Simulation summary

- LuMgNO [Pmma, #51]: BEEF-vdW minimum optical phonon frequency ω<sub>min</sub> at the Γ point (imaginary modes negative) 43.95 cm-1
- Cd<sub>2</sub>MgS<sub>3</sub> [I-4m2, #119], ε_[001] = +0.5%, uniaxial: r²SCAN minimum optical phonon frequency ω<sub>min</sub> at the Γ point (imaginary modes negative) 51.97 cm-1, orientation-averaged phonon thermal conductivity at 300 K 9.846 W/(m·K), lattice thermal conductivity perpendicular to the c axis at 300 K 10.86 W/(m·K), directionally averaged lattice thermal conductivity at 300 K without isotope scattering 10.15 W/(m·K)
- Cs2PoBrCl5 [I4mm, no. 107], +2% isotropic strain within the (100) plane: r²SCAN minimum optical phonon frequency ω<sub>min</sub> at the Γ point (imaginary modes negative) 26.52 cm-1, average high-frequency dielectric constant 3.025, static refractive index n(0) averaged over directions 1.739
- GaZnHf<sub>4</sub>C<sub>2</sub> [P-6m2, #187]: SevenNet-0 (machine-learned potential) minimum optical phonon frequency ω<sub>min</sub> at the Γ point (imaginary modes negative) 34.86 cm-1
- cadmium diarsenide [I4<sub>1</sub>22, #98], ε_[001] = +1.6%, uniaxial: HSE06 minimum optical phonon frequency ω<sub>min</sub> at the Γ point (imaginary modes negative) 53.61 cm-1
- TaHfF<sub>6</sub> [Fm-3m, #225]: r²SCAN (remark: doubtful: a missing or small moment may come from starting with too little spin, or none) minimum optical phonon frequency ω<sub>min</sub> at the Γ point (imaginary modes negative) 79.14 cm-1
- cubic hafnium(IV) nitride, ε_[110] = -1.5%, uniaxial: r²SCAN minimum optical phonon frequency ω<sub>min</sub> at the Γ point (imaginary modes negative) 92.24 cm-1
- BiZnTa [I4/mmm, #139]: LDA minimum optical phonon frequency ω<sub>min</sub> at the Γ point (imaginary modes negative) 73.64 cm-1